Simulation summary

Compound, Symmetry, Case, Functional, Remark, Result
CoNi₅Si₆, Pmm2, -, r2SCAN, -, lattice constant a 2.967 Å; lattice constant b 3.250 Å; lattice constant c 14.00 Å
MoReS₃Te, Pmn2₁, "2D sheet, 1 layer", r2SCAN+D3(BJ), -, mean distance to the nearest neighbour 2.448 Å; height between the outermost atoms 3.519 Å; lattice constant a 3.208 Å; lattice constant b 5.597 Å
Ca2PtP, -, "(010) film, about 9 Å thick (on the ordered crystal's own axes), with Ba for the outermost Ca", optB88-vdW, -, work function 2.79 eV
(100) URu₂Si₂ surface, I4/mmm, 6.2 Å film, PBEsol, not the ground state, net magnetic moment 0.44 μB/atom